Computed values

compound	case	functional	remark	mean bond length ⟨r⟩ of the stretching bonds [Å]
SiO2 (amorphous, surface OH: 4.1 nm⁻²)	band of the Hf-O stretch of OH bonded to Hf (one mode per cell) at the reacting site after the step (O)2HfCl2* + H2O → (O)2HfCl(OH)* + HCl (earlier: HfCl4 binds at O-H and loses Cl as HCl, then the grafted group loses Cl as HCl to another O-H), 1.5 nm² cell	rev-vdW-DF2	one small patch, and a learned potential made the glass; the product may have lower forms	1.911